Calculated properties

Formula	Symmetry	Method	Result
orthorhombic MnCoP₂	Pmc2₁, #26	r2SCAN meta-GGA	mean Bader charge (Mn) 0.68 e; mean Bader charge (Co) 0.23 e; mean Bader charge (P) -0.46 e
orthorhombic W₂RuB₂	Pnnm, #58	r2SCAN meta-GGA	mean Bader charge (W) 0.91 e; mean Bader charge (Ru) -0.39 e; mean Bader charge (B) -0.71 e